{"compound": "baddeleyite-type hafnium(IV) oxide", "system": "Al-Ta pair (Al_Hf–Ta_Hf), charge -1, spin 1/2, about C1 symmetry, nucleus: O with 1 Ta at 2.02 Å and 2 Hf at 2.09 to 2.12 Å, 2.02 Å from the atom with the most spin", "method": "hybrid DFT (HSE06)", "local p-channel spin population (PAW-sphere projection) [electrons]": 0.001}